Simulation summary

We ran HSE06 on a Sr dopant on a C site in silicon carbodiimide nitride in Aea2 (remark: this charge state isn't settled) and found that its dNN(Sr–C) at q = +4 is 2.62 Å, its Δr(Sr) from the lattice site, q = +4 is 3.09 Å, its dNN(Sr–C) at q = +3 is 2.62 Å, its Δr(Sr) from the lattice site, q = +3 is 2.56 Å, its dNN(Sr–N) at q = +2 is 2.58 Å and its Δr(Sr) from the lattice site, q = +2 is 2.36 Å.